Computed values

According to r2SCAN+rVV10, orthorhombic CsCrI3 (cesium chromium triiodide) (space group Pbcn) has a splitting of the conduction edge between the spins of 0.00 eV.